DFT results

formula & symmetry & experimental value & theory & remark & result \\
\hline
LiAgGa$_2$S$_4$ & I-4 & - & DFT (PBEsol) & - & elastic constant C$_{13}$ 49.41 GPa; elastic constant C$_{33}$ 73.25 GPa; elastic constant C$_{44}$ 31.23 GPa; Poisson's ratio ν$_H$ in the Hill approximation 0.328; longitudinal wave speed c$_L$ in a polycrystal 4.730 km s⁻¹; S-wave velocity of the polycrystalline material 2.392 km s⁻¹ \\
Pb$_3$Hf$_2$TiO$_9$ & P3m1 & - & DFT (PBEsol) & - & elastic constant C$_{13}$ 84.19 GPa; elastic constant C$_{33}$ 209.4 GPa; elastic constant C$_{44}$ 20.58 GPa; Poisson's ratio ν$_H$ in the Hill approximation 0.370; longitudinal wave speed c$_L$ in a polycrystal 4.488 km s⁻¹; S-wave velocity of the polycrystalline material 2.036 km s⁻¹ \\
ScNbP2 & R-3m & - & DFT (PBEsol) & - & elastic constant C$_{13}$ 103.0 GPa; elastic constant C$_{33}$ 217.2 GPa; elastic constant C$_{44}$ 119.9 GPa; Poisson's ratio ν$_H$ in the Hill approximation 0.251; longitudinal wave speed c$_L$ in a polycrystal 7.144 km s⁻¹; S-wave velocity of the polycrystalline material 4.120 km s⁻¹ \\
Hf$_2$MoSb & P4/mmm & - & DFT (PBEsol) & - & elastic constant C$_{13}$ 99.33 GPa; elastic constant C$_{33}$ 243.3 GPa; elastic constant C$_{44}$ 67.00 GPa; polarization-averaged intraband plasma energy 4.696 eV; intraband plasma energy for polarisation parallel to the basal plane 4.192 eV; c-axis Drude plasma frequency 5.570 eV \\
MgLaMn2Al & I-4m2 & - & HSE06 hybrid DFT & doubtful: it relaxed to a cell whose proportions differ from the given one's by over 8% & elastic constant C$_{13}$ 43.36 GPa; elastic constant C$_{33}$ 68.89 GPa; elastic constant C$_{44}$ 32.67 GPa; largest on-site spin moment 4.558 Bohr magnetons; Poisson's ratio ν$_H$ in the Hill approximation 0.329; longitudinal wave speed c$_L$ in a polycrystal 4.258 km s⁻¹ \\
NiPtSn$_2$ & P-3m1 & - & DFT (PBEsol) & - & elastic constant C$_{13}$ 95.99 GPa; elastic constant C$_{33}$ 252.8 GPa; elastic constant C$_{44}$ 77.92 GPa; Poisson's ratio ν$_H$ in the Hill approximation 0.331; longitudinal wave speed c$_L$ in a polycrystal 4.300 km s⁻¹; S-wave velocity of the polycrystalline material 2.161 km s⁻¹ \\
BeZnSi$_2$As$_4$ & I-42m & - & DFT (PBEsol) & - & elastic constant C$_{13}$ 55.04 GPa; elastic constant C$_{33}$ 127.8 GPa; elastic constant C$_{44}$ 63.12 GPa; Poisson's ratio ν$_H$ in the Hill approximation 0.235; longitudinal wave speed c$_L$ in a polycrystal 5.734 km s⁻¹; S-wave velocity of the polycrystalline material 3.375 km s⁻¹ \\
NaAg2AlCl6 & R3 & - & DFT (PBEsol) & - & elastic constant C$_{13}$ 23.83 GPa; elastic constant C$_{33}$ 40.33 GPa; elastic constant C$_{44}$ 9.98 GPa; Poisson's ratio ν$_H$ in the Hill approximation 0.368; longitudinal wave speed c$_L$ in a polycrystal 3.615 km s⁻¹; S-wave velocity of the polycrystalline material 1.649 km s⁻¹ \\
LiTiNO & P-6m2 & - & DFT-LDA & - & elastic constant C$_{13}$ 71.65 GPa; elastic constant C$_{33}$ 536.8 GPa; elastic constant C$_{44}$ 119.6 GPa; Poisson's ratio ν$_H$ in the Hill approximation 0.333 \\
MoNi$_2$Al & P4/mmm & - & HSE06 hybrid DFT & - & elastic constant C$_{13}$ 173.8 GPa; elastic constant C$_{33}$ 281.8 GPa; elastic constant C$_{44}$ 149.0 GPa; Poisson's ratio ν$_H$ in the Hill approximation 0.301; longitudinal wave speed c$_L$ in a polycrystal 6.522 km s⁻¹; S-wave velocity of the polycrystalline material 3.479 km s⁻¹ \\
γ-titanium monoaluminide & - & TiAl (γ, P4/mmm): Poisson's ratio 0.238 & DFT (PBEsol) & - & elastic constant C$_{13}$ 91.48 GPa; elastic constant C$_{33}$ 176.9 GPa; elastic constant C$_{44}$ 121.0 GPa; Poisson's ratio ν$_H$ in the Hill approximation 0.248; longitudinal wave speed c$_L$ in a polycrystal 7.440 km s⁻¹; S-wave velocity of the polycrystalline material 4.306 km s⁻¹ \\
TaIrRhZn & I-4m2 & - & DFT (PBEsol) & - & elastic constant C$_{13}$ 228.3 GPa; elastic constant C$_{33}$ 359.3 GPa; elastic constant C$_{44}$ 128.8 GPa; polarization-averaged intraband plasma energy 5.326 eV; intraband plasma energy for polarisation parallel to the basal plane 3.053 eV; c-axis Drude plasma frequency 8.151 eV \\
Fe$_3$AlNi$_2$ & P3m1 & - & DFT (PBEsol) & doubtful & elastic constant C$_{13}$ 92.69 GPa; elastic constant C$_{33}$ 405.8 GPa; elastic constant C$_{44}$ 97.03 GPa; largest on-site spin moment 1.570 Bohr magnetons; Poisson's ratio ν$_H$ in the Hill approximation 0.253; longitudinal wave speed c$_L$ in a polycrystal 6.561 km s⁻¹ \\
W$_2$IrRu & P4/mmm & - & DFT (PBEsol) & - & elastic constant C$_{13}$ 253.6 GPa; elastic constant C$_{33}$ 543.3 GPa; elastic constant C$_{44}$ 208.9 GPa; polarization-averaged intraband plasma energy 7.702 eV; intraband plasma energy for polarisation parallel to the basal plane 8.313 eV; c-axis Drude plasma frequency 6.304 eV \\
HgSiF$_6$ (mercuric fluorosilicate) & R-3 & - & PBEsol+D3 & - & elastic constant C$_{13}$ 43.85 GPa; elastic constant C$_{33}$ 96.77 GPa; elastic constant C$_{44}$ 30.82 GPa; Poisson's ratio ν$_H$ in the Hill approximation 0.336; longitudinal wave speed c$_L$ in a polycrystal 3.868 km s⁻¹; S-wave velocity of the polycrystalline material 1.922 km s⁻¹ \\
Cd$_3$Be$_2$Se$_2$Te$_3$ & R3m & - & DFT (PBEsol) & - & elastic constant C$_{13}$ 34.78 GPa; elastic constant C$_{33}$ 104.6 GPa; elastic constant C$_{44}$ 15.46 GPa; Poisson's ratio ν$_H$ in the Hill approximation 0.342; longitudinal wave speed c$_L$ in a polycrystal 3.627 km s⁻¹; S-wave velocity of the polycrystalline material 1.779 km s⁻¹ \\